At the DFT-r2SCAN level, an O atom (bonded to 1 In and 2 Ga at 1.88 to 2.18 Å) in amorphous In-Ga mixed oxide with a molar In-to-Ga ratio of 1:2 (defect-free, melt-quenched sample 4) (remark: such values missed their lab check; a learned potential made the glass) shows a quadrupole coupling C_Q of ¹⁷O of 5.72 MHz and a field-gradient asymmetry η of 0.85.

According to HSE06 on r2SCAN geometries, an O atom (bonded to 4 Zn; 3.81 Å from the defect) at interstitial H (charge -1; as a hydroxyl; nearest metals In at 2.4 Å, Zn at 2.5 Å, Zn at 2.5 Å, In at 2.6 Å and Zn at 3.4 Å) in amorphous In-Zn oxide (In:Zn = 1:2) (remark: such values missed their lab check; a learned potential made the glass; it may ionize in a larger cell; metals trap two of the electrons, and in HSE06 such forms are almost never as stable as charge +1) has a quadrupole coupling C_Q of ¹⁷O of -2.62 MHz.

At the LAK on r2SCAN geometries level, an O atom (bonded to 1 Ga and 2 Zn; to 1 Ga and 3 Zn without the defect; 3.60 Å from the defect) at interstitial H (charge +1; as a hydroxyl; nearest metals Zn at 2.4 Å, Zn at 2.5 Å, Zn at 2.5 Å, Zn at 2.6 Å and Zn at 2.8 Å) in amorphous Ga-Zn mixed oxide with a molar Ga-to-Zn ratio of 1:5 (remark: such values missed their lab check; a learned potential made the glass; includes a lasting rearrangement of the glass) shows a quadrupole coupling C_Q of ¹⁷O of 3.70 MHz.

According to DFT-r2SCAN, an O atom (bonded to 3 Ga; 3.67 Å from the defect) at interstitial H (charge -1; as H on metal; nearest metals Ga at 1.7 Å, Ga at 1.8 Å, Ga at 2.6 Å, Ga at 2.9 Å and Ga at 3.2 Å) in Ga₂O₃ (amorphous) (remark: such values missed their lab check; a learned potential made the glass; usually not the lowest form at this charge) has a quadrupole coupling C_Q of ¹⁷O of 5.23 MHz and a field-gradient asymmetry η of 0.34.

At the HSE06 on r2SCAN geometries level, an O atom (bonded to 2 Ga and 2 Zn; 2.83 Å from the defect) at interstitial H (charge -1; as H on metal; nearest metals Zn at 1.7 Å, Ga at 1.9 Å, Zn at 2.1 Å, Ga at 2.4 Å and Zn at 2.9 Å) in a-InGaZnO (In:Ga:Zn = 1:3:6) (remark: such values missed their lab check; a learned potential made the glass; usually not the lowest form at this charge) shows a quadrupole coupling C_Q of ¹⁷O of -3.78 MHz.

At the HSE06 on r2SCAN geometries level, an O atom (bonded to 2 Ga and 1 Zn; 3.14 Å from the defect) at an O vacancy holding one H (charge -1; as H on metal; the missing O was bonded to 1 In, 1 Ga and 1 Zn; nearest metals Zn at 1.7 Å, In at 2.0 Å, Ga at 2.6 Å, Ga at 3.4 Å and Ga at 3.6 Å) in a-InGaZnO₄ (cooling rate 3 K/ps) (remark: such values missed their lab check; a learned potential made the glass; metals trap two of the electrons, and in HSE06 such forms are almost never as stable as charge +1; the sign means little, as η is near 1) shows a quadrupole coupling C_Q of ¹⁷O of -4.53 MHz.

At the DFT-r2SCAN level, an O atom (bonded to 3 Ga; 2.75 Å from the defect) at interstitial H (charge -1; as H on metal; nearest metals Ga at 1.5 Å, Ga at 2.4 Å, Ga at 2.8 Å, Ga at 3.1 Å and Ga at 3.3 Å) in a-InGaZnO (In:Ga:Zn = 2:3:1) (remark: such values missed their lab check; a learned potential made the glass; usually not the lowest form at this charge; includes a lasting rearrangement of the glass) shows a quadrupole coupling C_Q of ¹⁷O of 4.50 MHz and a field-gradient asymmetry η of 0.79.

At the DFT-r2SCAN level, an O atom (bonded to 1 In and 3 Zn; 3.22 Å from the defect) at interstitial H (charge -1; as H on metal; nearest metals Zn at 1.6 Å, Zn at 1.6 Å, Zn at 2.6 Å, Zn at 2.7 Å and Zn at 2.9 Å) in amorphous In-Zn mixed oxide with a molar In-to-Zn ratio of 1:5 (remark: such values missed their lab check; a learned potential made the glass; the structure isn't a minimum in HSE06; usually not the lowest form at this charge; includes a lasting rearrangement of the glass) shows a quadrupole coupling C_Q of ¹⁷O of -2.19 MHz and a field-gradient asymmetry η of 0.40.

According to DFT-r2SCAN, an O atom (bonded to 3 In and 1 Ga at 1.86 to 2.54 Å) in a-InGaZnO (In:Ga:Zn = 3:1:1) (defect-free, melt-quenched sample 8) (remark: such values missed their lab check; a learned potential made the glass) has a quadrupole coupling C_Q of ¹⁷O of 3.78 MHz and a field-gradient asymmetry η of 0.88.

According to LAK on r2SCAN geometries, an O atom (bonded to 3 In and 1 Zn; 2.86 Å from the defect) at an O vacancy with one H 2.5 Å away (charge -1; as H on metal; the missing O was bonded to 2 In and 1 Ga; the metals nearest to the vacant site are In at 1.4 Å, Ga at 1.6 Å, In at 2.2 Å, In at 3.2 Å and In at 3.5 Å) in a-InGaZnO (In:Ga:Zn = 10:1:1) (remark: such values missed their lab check; a learned potential made the glass; metals trap two of the electrons, and in HSE06 such forms are almost never as stable as charge +1) has a quadrupole coupling C_Q of ¹⁷O of -1.62 MHz.

According to DFT-r2SCAN, an O atom (neighbours Ga at 1.83 Å (which has 4 O), Ga at 1.87 Å (4 O), Zn at 2.04 Å (5 O); 2.43 Å from the defect) at interstitial H (charge -1; as H on metal; nearest metals Ga at 1.5 Å, Zn at 2.2 Å, Ga at 2.7 Å, Ga at 3.0 Å and Ga at 3.3 Å) in amorphous Ga-Zn mixed oxide with a molar Ga-to-Zn ratio of 5:1 (remark: such values missed their lab check; a learned potential made the glass; usually not the lowest form at this charge; includes a lasting rearrangement of the glass; the sign means little, as η is near 1) has a quadrupole coupling C_Q of ¹⁷O of 5.74 MHz and a field-gradient asymmetry η of 0.88.

According to HSE06 on r2SCAN geometries, an O atom (bonded to 1 In and 2 Ga; 3.21 Å from the defect) at an O vacancy (charge +2; the missing O was bonded to 2 Ga and 1 Zn; nearest metals Zn at 2.0 Å, Ga at 2.4 Å, Ga at 3.0 Å, Zn at 3.5 Å and In at 3.6 Å) in a-InGaZnO (In:Ga:Zn = 1:4:1) (remark: such values missed their lab check; a learned potential made the glass) has a quadrupole coupling C_Q of ¹⁷O of 5.16 MHz.

According to HSE06 on r2SCAN geometries, an O atom (bonded to 3 In and 1 Zn at 2.08 to 2.32 Å) in amorphous In-Zn oxide (In:Zn = 5:1) (defect-free, quenched sample 7) (remark: such values missed their lab check; a learned potential made the glass) has a quadrupole coupling C_Q of ¹⁷O of 1.94 MHz.

According to HSE06 on r2SCAN geometries, an O atom (bonded to 2 In and 1 Ga at 1.83 to 2.16 Å) in amorphous In-Ga oxide (In:Ga = 2:1) (defect-free, quenched sample 6) (remark: such values missed their lab check; a learned potential made the glass) has a quadrupole coupling C_Q of ¹⁷O of 5.98 MHz.

At the DFT-r2SCAN level, an O atom (bonded to 3 In and 1 Zn; 3.81 Å from the defect) at an O vacancy with one H 3.5 Å away (charge -1; as H on metal; the missing O was bonded to 1 Ga and 3 Zn; the metals nearest to the vacant site are Zn at 1.5 Å, Ga at 1.7 Å, Zn at 2.0 Å, In at 3.3 Å and Ga at 3.5 Å) in a-InGaZnO (In:Ga:Zn = 3:2:1) (remark: such values missed their lab check; a learned potential made the glass; metals trap two of the electrons, and in HSE06 such forms are almost never as stable as charge +1) shows a quadrupole coupling C_Q of ¹⁷O of 3.44 MHz and a field-gradient asymmetry η of 0.84.

According to DFT-r2SCAN, an O atom (bonded to 3 Ga; 3.64 Å from the defect) (the higher in coupling of 2 such) at interstitial H (charge +1; as a hydroxyl; nearest metals Ga at 2.3 Å, Ga at 2.4 Å, Ga at 2.6 Å, Ga at 3.3 Å and Ga at 3.3 Å) in amorphous Ga-Zn mixed oxide with a molar Ga-to-Zn ratio of 2:1 (remark: such values missed their lab check; a learned potential made the glass) has a quadrupole coupling C_Q of ¹⁷O of 4.89 MHz and a field-gradient asymmetry η of 0.66.

According to HSE06 on r2SCAN geometries, an O atom (bonded to 4 In at 2.14 to 2.29 Å) (the lower in coupling of 2 such) in In₂O₃ (amorphous) (defect-free, melt-quenched sample 5) (remark: such values missed their lab check; a learned potential made the glass) has a quadrupole coupling C_Q of ¹⁷O of -0.47 MHz.

At the LAK on r2SCAN geometries level, an O atom (bonded to 1 In and 2 Ga; 3.89 Å from the defect) at interstitial H (charge -1; as a hydroxyl; nearest metals In at 2.5 Å, Ga at 2.6 Å, Ga at 2.6 Å, In at 3.0 Å and Ga at 3.2 Å) in amorphous In-Ga mixed oxide with a molar In-to-Ga ratio of 1:5 (remark: such values missed their lab check; a learned potential made the glass; metals trap two of the electrons, and in HSE06 such forms are almost never as stable as charge +1) shows a quadrupole coupling C_Q of ¹⁷O of 4.67 MHz.

According to LAK on r2SCAN geometries, an O atom (bonded to 2 In and 1 Ga; 3.13 Å from the defect) at an O vacancy (charge 0; the missing O was bonded to 3 In; nearest metals In at 1.6 Å, In at 2.2 Å, In at 2.6 Å, In at 2.8 Å and Ga at 3.0 Å) in amorphous In-Ga mixed oxide with a molar In-to-Ga ratio of 3:1 (remark: such values missed their lab check; a learned potential made the glass) has a quadrupole coupling C_Q of ¹⁷O of 5.83 MHz.

At the LAK on r2SCAN geometries level, an O atom (bonded to 1 Ga and 2 Zn; 2.78 Å from the defect) at interstitial H (charge -1; as H on metal; nearest metals Zn at 1.7 Å, Zn at 1.8 Å, Zn at 2.3 Å, Zn at 2.4 Å and Zn at 2.7 Å) in amorphous Ga-Zn mixed oxide with a molar Ga-to-Zn ratio of 1:1 (remark: such values missed their lab check; a learned potential made the glass; usually not the lowest form at this charge; includes a lasting rearrangement of the glass) shows a quadrupole coupling C_Q of ¹⁷O of 4.68 MHz.

At the DFT-r2SCAN level, an O atom (bonded to 3 In and 1 Zn; 3.75 Å from the defect) at interstitial H (charge -1; as a hydroxyl; nearest metals In at 2.4 Å, In at 2.7 Å, In at 2.7 Å, In at 2.8 Å and Zn at 2.8 Å) in amorphous In-Zn mixed oxide with a molar In-to-Zn ratio of 2:1 (remark: such values missed their lab check; a learned potential made the glass; the structure isn't a minimum in HSE06; it may ionize in a larger cell; metals trap two of the electrons, and in HSE06 such forms are almost never as stable as charge +1) shows a quadrupole coupling C_Q of ¹⁷O of 1.58 MHz and a field-gradient asymmetry η of 0.54.

According to DFT-r2SCAN, an O atom (neighbours In at 2.08 Å (which has 4 O), In at 2.19 Å (5 O), In at 2.22 Å (5 O); 2.12 Å from the defect) at an O vacancy with one H 4.0 Å away (charge -1; as H on metal; the missing O was bonded to 4 In; the metals nearest to the vacant site are In at 1.7 Å, In at 1.9 Å, In at 2.0 Å, Zn at 3.7 Å and Ga at 3.8 Å) in amorphous In-Ga-Zn oxide (In:Ga:Zn = 4:1:1) (remark: such values missed their lab check; a learned potential made the glass; metals trap two of the electrons, and in HSE06 such forms are almost never as stable as charge +1) has a quadrupole coupling C_Q of ¹⁷O of 5.89 MHz and a field-gradient asymmetry η of 0.17.

At the HSE06 on r2SCAN geometries level, an O atom (bonded to 1 Ga and 2 Zn; 2.42 Å from the defect) at interstitial H (charge +1; as a hydroxyl; nearest metals Zn at 2.4 Å, Zn at 2.5 Å, Zn at 2.6 Å, Zn at 3.2 Å and Zn at 3.2 Å) in amorphous Ga-Zn oxide (Ga:Zn = 1:2) (remark: such values missed their lab check; a learned potential made the glass) shows a quadrupole coupling C_Q of ¹⁷O of -5.67 MHz.

At the HSE06 on r2SCAN geometries level, an O atom (bonded to 1 Ga and 3 Zn; 3.41 Å from the defect) at an O vacancy holding one H (charge -1; as H on metal; the missing O was bonded to 2 Ga and 1 Zn; nearest metals Ga at 1.5 Å, Ga at 1.7 Å, Zn at 2.1 Å, Zn at 3.2 Å and Zn at 3.4 Å) in amorphous In-Ga-Zn oxide (In:Ga:Zn = 1:1:2) (remark: such values missed their lab check; a learned potential made the glass; metals trap two of the electrons, and in HSE06 such forms are almost never as stable as charge +1) shows a quadrupole coupling C_Q of ¹⁷O of -2.19 MHz.